Simulation summary

Calculations on the (101) surface of CsCo2S2 in I4/mmm (3.6 Å film) with r²SCAN yield a mean nearest-neighbour distance of 2.396 angstrom, a separation of the film's two opposite outermost atomic planes of 2.716 angstrom and a minimum interatomic distance of 2.116 angstrom.

With r²SCAN, we obtain for the (010) surface plane of orthorhombic Hf4CN in #65 (15.1 Å film) a mean nearest-neighbour distance of 2.225 angstrom, a separation of the film's two opposite outermost atomic planes of 14.18 angstrom and a minimum interatomic distance of 2.178 angstrom.

With HSE06+D3, we obtain for a two-dimensional crystal of tetragonal BiSrSe2F in #129 (1 layer) a mean nearest-neighbour distance of 2.630 angstrom, a thickness excluding van der Waals radii of 11.69 angstrom and an a-axis lattice constant of 4.113 angstrom.

Calculations on the (010) surface plane of orthorhombic TiInF5 in #44 (13.4 Å film) with PBEsol yield a mean nearest-neighbour distance of 1.945 angstrom, a separation of the film's two opposite outermost atomic planes of 12.30 angstrom and a minimum interatomic distance of 1.775 angstrom.

Calculations on a thin film exposing the (101) face of Ag3Pd4 (about 8 Å thick ({771} on the underlying cubic axes), with Au for the outermost Ag) with PBEsol yield a mean nearest-neighbour distance of 2.695 angstrom, a thickness excluding van der Waals radii of 7.487 angstrom and a nearest-neighbor distance between a substituted site and the rest of the film of 2.736 angstrom.

Calculations on the (110) surface of Ag2Al in P4/nmm (8.1 Å film) with r²SCAN yield a mean nearest-neighbour distance of 2.806 angstrom, a separation of the film's two opposite outermost atomic planes of 6.136 angstrom and a minimum interatomic distance of 2.781 angstrom.

Calculations on the (110) surface of LiAlO2 in I41/amd (5.5 Å film) with HSE06 yield a mean nearest-neighbour distance of 1.803 angstrom, a separation of the film's two opposite outermost atomic planes of 4.220 angstrom and a minimum interatomic distance of 1.742 angstrom.

With PBEsol, we obtain for a thin film exposing the (110) face of ThSe (about 10 Å thick, with Hf for the outermost Th) a mean nearest-neighbour distance of 2.887 angstrom, a thickness excluding van der Waals radii of 7.528 angstrom and a nearest-neighbor distance between a substituted site and the rest of the film of 2.755 angstrom.

With r²SCAN, we obtain for the (010) surface plane of monoclinic Sc5MgSe6 in #12 (17.2 Å film) a mean nearest-neighbour distance of 2.659 angstrom, a separation of the film's two opposite outermost atomic planes of 15.72 angstrom and a minimum interatomic distance of 2.581 angstrom.

Calculations on the (110) surface of WPtNi in I4mm (9.6 Å film) with r²SCAN yield a mean nearest-neighbour distance of 2.549 angstrom, a separation of the film's two opposite outermost atomic planes of 7.728 angstrom and a minimum interatomic distance of 2.486 angstrom.

Calculations on the (11-20) surface plane of rhombohedral CuZr4C2N in #166 (4.9 Å film) with r²SCAN yield a mean nearest-neighbour distance of 2.236 angstrom, a separation of the film's two opposite outermost atomic planes of 3.430 angstrom and a minimum interatomic distance of 2.102 angstrom.

Calculations on the (110) surface plane of tetragonal AuPd5Mg4 in #123 (6.8 Å film) with r²SCAN yield a mean nearest-neighbour distance of 2.664 angstrom, a separation of the film's two opposite outermost atomic planes of 4.764 angstrom and a minimum interatomic distance of 2.601 angstrom.

With r²SCAN, we obtain for the (110) surface plane of tetragonal Cr5V4 in #139 (12.2 Å film) a mean nearest-neighbour distance of 2.437 angstrom, a separation of the film's two opposite outermost atomic planes of 10.09 angstrom and a minimum interatomic distance of 2.394 angstrom.

With r²SCAN, we obtain for the (11-20) surface plane of rhombohedral BiCaBa2O6 in #148 (9.2 Å film) a mean nearest-neighbour distance of 2.204 angstrom, a separation of the film's two opposite outermost atomic planes of 8.138 angstrom and a minimum interatomic distance of 2.020 angstrom.

Calculations on the (100) surface plane of tetragonal RhNbBaAs2 in #119 (10.2 Å film) with r²SCAN yield a mean nearest-neighbour distance of 2.676 angstrom, a separation of the film's two opposite outermost atomic planes of 8.358 angstrom and a minimum interatomic distance of 2.419 angstrom.

Calculations on the (010) surface plane of orthorhombic Al4RuMo in #65 (8.5 Å film) with PBEsol yield a mean nearest-neighbour distance of 2.551 angstrom, a separation of the film's two opposite outermost atomic planes of 6.718 angstrom and a minimum interatomic distance of 2.532 angstrom.

Calculations on the (110) surface plane of cubic AlCu2Pd in #216 (4.2 Å film) with r²SCAN yield a mean nearest-neighbour distance of 2.518 angstrom, a separation of the film's two opposite outermost atomic planes of 2.277 angstrom and a minimum interatomic distance of 2.503 angstrom.

With PBEsol, we obtain for the (001) surface of EuGa in C2/m (5.2 Å film) a mean nearest-neighbour distance of 2.865 angstrom, a separation of the film's two opposite outermost atomic planes of 3.468 angstrom and a minimum interatomic distance of 2.564 angstrom.

With r²SCAN, we obtain for the (10-11) surface of Y4Ir2Pd in R-3m (12.3 Å film) a mean nearest-neighbour distance of 2.816 angstrom, a separation of the film's two opposite outermost atomic planes of 11.24 angstrom and a minimum interatomic distance of 2.717 angstrom.

Calculations on the (100) surface plane of tetragonal SnAgBa in #129 (9.7 Å film) with r²SCAN yield a mean nearest-neighbour distance of 3.007 angstrom, a separation of the film's two opposite outermost atomic planes of 7.621 angstrom and a minimum interatomic distance of 2.731 angstrom.

Calculations on the (11-20) surface plane of hexagonal ScKO2 in #194 (8.0 Å film) with HSE06 yield a mean nearest-neighbour distance of 2.177 angstrom, a separation of the film's two opposite outermost atomic planes of 7.908 angstrom and a minimum interatomic distance of 1.977 angstrom.

Calculations on the (001) surface of BaCu2Se2 in Pnma (10.6 Å film) with HSE06 yield a mean nearest-neighbour distance of 2.548 angstrom, a separation of the film's two opposite outermost atomic planes of 8.690 angstrom and a minimum interatomic distance of 2.339 angstrom.

Calculations on the (010) surface of MgCd2STe2 in Imm2 (6.6 Å film) with HSE06 yield a mean nearest-neighbour distance of 2.616 angstrom, a separation of the film's two opposite outermost atomic planes of 4.741 angstrom and a minimum interatomic distance of 2.546 angstrom.

Calculations on the (10-10) surface plane of hexagonal RuY3Ba in #194 (20.2 Å film) with r²SCAN yield a mean nearest-neighbour distance of 2.946 angstrom, a separation of the film's two opposite outermost atomic planes of 19.08 angstrom and a minimum interatomic distance of 2.646 angstrom.

Calculations on the (110) surface plane of tetragonal Co3Ti2Y in #123 (10.5 Å film) with r²SCAN yield a mean nearest-neighbour distance of 2.500 angstrom, a separation of the film's two opposite outermost atomic planes of 9.600 angstrom and a minimum interatomic distance of 2.323 angstrom.

With r²SCAN, we obtain for the (10-10) surface plane of hexagonal V2Nb in #194 (8.7 Å film) a mean nearest-neighbour distance of 2.582 angstrom, a separation of the film's two opposite outermost atomic planes of 7.326 angstrom and a minimum interatomic distance of 2.319 angstrom.

Calculations on the (010) surface plane of monoclinic Rb2Si2Se5 in #15 (8.0 Å film) with PBEsol yield a mean nearest-neighbour distance of 2.494 angstrom, a separation of the film's two opposite outermost atomic planes of 7.119 angstrom and a minimum interatomic distance of 2.175 angstrom.

With PBEsol, we obtain for the (100) surface plane of orthorhombic AlCo2 in #65 (4.0 Å film) a mean nearest-neighbour distance of 2.376 angstrom, a separation of the film's two opposite outermost atomic planes of 2.294 angstrom and a minimum interatomic distance of 2.289 angstrom.

With r²SCAN, we obtain for the (101) surface plane of tetragonal AlPd3 in #140 (8.9 Å film) a mean nearest-neighbour distance of 2.506 angstrom, a separation of the film's two opposite outermost atomic planes of 6.960 angstrom and a minimum interatomic distance of 2.465 angstrom.

Calculations on orthorhombic HfCa2O4 in #55 with r²SCAN (remark: doubtful: two programs disagree under PBEsol) yield a mean nearest-neighbour distance of 2.159 angstrom.

Calculations on the (11-20) surface plane of rhombohedral BiY2Te in #166 (6.6 Å film) with r²SCAN yield a mean nearest-neighbour distance of 3.042 angstrom, a separation of the film's two opposite outermost atomic planes of 4.917 angstrom and a minimum interatomic distance of 2.935 angstrom.

Calculations on the (110) surface plane of tetragonal Sn4MnTe5 in #79 (20.7 Å film) with r²SCAN (remark: not the ground state) yield a mean nearest-neighbour distance of 2.936 angstrom, a separation of the film's two opposite outermost atomic planes of 19.06 angstrom and a minimum interatomic distance of 2.776 angstrom.